Formula & Symmetry & lab value & Theory & Result \\
\hline
NaPr9Si6O24S2 & P3 & - & r2SCAN meta-GGA & theoretical density 5.40 g/cm³; energy above the lowest-energy combination of other phases -14 meV atom⁻¹ \\
Pd$_{6}$Pt$_{3}$AsTe$_{17}$ & No. 156 & - & r2SCAN meta-GGA & theoretical density 8.60 g/cm³; energy above the lowest-energy combination of other phases 22 meV atom⁻¹; atomisation energy per atom 3.43 eV per atom; electronic density of states at the Fermi level N(E$_{F}$) 0.41 per eV per atom \\
C40 TaSi$_{2}$ & No. 181 & density 9.14 g/cm³ (given as specific gravity) & r2SCAN meta-GGA & theoretical density 9.11 g/cm³; atomisation energy per atom 6.22 eV per atom; electronic density of states at the Fermi level N(E$_{F}$) 0.313 per eV per atom \\
La$_{2}$Au$_{3}$Sn$_{5}$ & No. 36 & - & r2SCAN meta-GGA & theoretical density 9.33 g/cm³; energy above the lowest-energy combination of other phases 48 meV atom⁻¹; atomisation energy per atom 4.02 eV per atom; electronic density of states at the Fermi level N(E$_{F}$) 0.40 per eV per atom \\
YAl3C3 & P63/mmc & - & r2SCAN meta-GGA & theoretical density 3.91 g/cm³; energy above the lowest-energy combination of other phases -79 meV atom⁻¹; atomisation energy per atom 5.83 eV per atom \\
CsSr3Cu11AuO16 & C2/m & - & HSE06 hybrid DFT & theoretical density 5.49 g/cm³; energy above the lowest-energy combination of other phases 55 meV atom⁻¹ \\
K$_{2}$HgCd$_{2}$Te$_{4}$ & No. 72 & - & r2SCAN meta-GGA & theoretical density 5.18 g/cm³; energy above the lowest-energy combination of other phases 29 meV atom⁻¹; atomisation energy per atom 2.22 eV per atom \\
Ca$_{4}$Ta$_{2}$O$_{9}$ & No. 158 & - & r2SCAN meta-GGA & theoretical density 5.61 g/cm³; energy above the lowest-energy combination of other phases 27 meV atom⁻¹; atomisation energy per atom 6.64 eV per atom \\
Mg$_{2}$Pt$_{3}$B & No. 212 & - & r2SCAN meta-GGA & theoretical density 12.68 g/cm³; energy above the lowest-energy combination of other phases 60 meV atom⁻¹; atomisation energy per atom 5.10 eV per atom; electronic density of states at the Fermi level N(E$_{F}$) 0.22 per eV per atom \\
ZrVGe & No. 129 & - & r2SCAN meta-GGA & theoretical density 6.99 g/cm³; energy above the lowest-energy combination of other phases -88 meV atom⁻¹; electronic density of states at the Fermi level N(E$_{F}$) 0.43 per eV per atom \\
CoBe$_{4}$Si & No. 216 & - & r2SCAN meta-GGA & theoretical density 4.08 g/cm³; energy above the lowest-energy combination of other phases 24 meV atom⁻¹; atomisation energy per atom 4.25 eV per atom; electronic density of states at the Fermi level N(E$_{F}$) 0.27 per eV per atom \\
Tb$_{7}$BiO$_{12}$ & No. 205 & - & HSE06 hybrid DFT & theoretical density 8.16 g/cm³; energy above the lowest-energy combination of other phases 20 meV atom⁻¹ \\
AuIn & P63/mmc & - & r2SCAN meta-GGA & theoretical density 11.59 g/cm³; energy above the lowest-energy combination of other phases -20 meV atom⁻¹; atomisation energy per atom 3.19 eV per atom; electronic density of states at the Fermi level N(E$_{F}$) 0.41 per eV per atom \\
Sc$_{3}$MoN$_{4}$ & No. 13 & - & r2SCAN+rVV10 & theoretical density 5.50 g/cm³; energy above the lowest-energy combination of other phases -10 meV atom⁻¹; atomisation energy per atom 6.58 eV per atom \\
LaBiO$_{4}$ & No. 15 & - & r2SCAN meta-GGA & theoretical density 7.67 g/cm³; energy above the lowest-energy combination of other phases 18 meV atom⁻¹; atomisation energy per atom 5.09 eV per atom \\
VAl$_{12}$ & No. 176 & - & r2SCAN meta-GGA & theoretical density 3.04 g/cm³; energy above the lowest-energy combination of other phases 85 meV atom⁻¹; atomisation energy per atom 3.69 eV per atom; electronic density of states at the Fermi level N(E$_{F}$) 0.42 per eV per atom \\
MoO$_{3}$ & No. 14 & MoO3 (Pnma): density 4.69 g/cm³ (298 K) & r2SCAN+U+rVV10 & theoretical density 4.74 g/cm³ \\
Nd$_{2}$W$_{3}$O$_{12}$ & No. 15 & density 7030 kg/m³ & HSE06 hybrid DFT & theoretical density 6.85 g/cm³; energy above the lowest-energy combination of other phases -23 meV atom⁻¹ \\
MgSnSe3 & Fddd & - & r2SCAN+rVV10 & theoretical density 5.12 g/cm³; energy above the lowest-energy combination of other phases 47 meV atom⁻¹; atomisation energy per atom 3.47 eV per atom \\
Cu$_{2}$S & No. 4 & Cu2S (chalcocite, monoclinic, P21/c): density 5.6 g/cm³; Cu2S (phase not stated): cohesive energy 3.55 eV per atom (heats of formation) & r2SCAN+rVV10 & theoretical density 6.12 g/cm³; energy above the lowest-energy combination of other phases 27 meV atom⁻¹; atomisation energy per atom 3.98 eV per atom \\
InAlO3 & R3c & - & r2SCAN meta-GGA & theoretical density 6.20 g/cm³; atomisation energy per atom 5.42 eV per atom \\
Sc$_{2}$Fe$_{3}$Co & No. 212 & - & r2SCAN meta-GGA & theoretical density 6.05 g/cm³; energy above the lowest-energy combination of other phases -7 meV atom⁻¹; atomisation energy per atom 4.71 eV per atom; electronic density of states at the Fermi level N(E$_{F}$) 0.35 per eV per atom \\
Nb$_{3}$Sb$_{2}$Te$_{5}$ & No. 217 & - & r2SCAN+rVV10 & theoretical density 8.06 g/cm³; energy above the lowest-energy combination of other phases -22 meV atom⁻¹; atomisation energy per atom 4.34 eV per atom \\
CsBaAu3 & Pmmn & - & r2SCAN meta-GGA & theoretical density 9.40 g/cm³; energy above the lowest-energy combination of other phases 88 meV atom⁻¹; atomisation energy per atom 3.13 eV per atom; electronic density of states at the Fermi level N(E$_{F}$) 0.37 per eV per atom \\
TiMnGe & No. 189 & - & r2SCAN meta-GGA & theoretical density 6.37 g/cm³; energy above the lowest-energy combination of other phases -95 meV atom⁻¹; atomisation energy per atom 4.51 eV per atom; electronic density of states at the Fermi level N(E$_{F}$) 0.36 per eV per atom \\
CuInSe$_{2}$ & No. 55 & CuInSe2 (I-42d): cohesive energy 3.239 eV per atom (heat of atomization); CuInSe2 (tetragonal, I-42d): density 5.78 g/cm³ & r2SCAN+rVV10 & theoretical density 5.78 g/cm³; atomisation energy per atom 3.45 eV per atom \\
RbKPbSnBr$_{2}$Cl$_{4}$ & No. 2 & - & r2SCAN+rVV10 & theoretical density 3.82 g/cm³; atomisation energy per atom 3.25 eV per atom \\
Ca2Sn3O8 & C2/m & - & r2SCAN meta-GGA & theoretical density 5.20 g/cm³; energy above the lowest-energy combination of other phases 17 meV atom⁻¹; atomisation energy per atom 5.16 eV per atom \\
K$_{4}$In$_{4}$Ta$_{5}$W$_{3}$O$_{24}$ & No. 160 & - & r2SCAN meta-GGA & theoretical density 6.94 g/cm³; atomisation energy per atom 6.04 eV per atom; electronic density of states at the Fermi level N(E$_{F}$) 0.148 per eV per atom \\
Sc$_{4}$AsS$_{4}$ & No. 87 & - & r2SCAN+rVV10 & theoretical density 3.53 g/cm³; energy above the lowest-energy combination of other phases 72 meV atom⁻¹; atomisation energy per atom 5.61 eV per atom; electronic density of states at the Fermi level N(E$_{F}$) 0.27 per eV per atom \\
CsDyTe$_{2}$ & No. 166 & - & HSE06 hybrid DFT & theoretical density 5.77 g/cm³; energy above the lowest-energy combination of other phases -70 meV atom⁻¹ \\
SrAu$_{2}$F$_{8}$ & No. 126 & - & r2SCAN+rVV10 & theoretical density 6.47 g/cm³; energy above the lowest-energy combination of other phases 26 meV atom⁻¹; atomisation energy per atom 3.59 eV per atom \\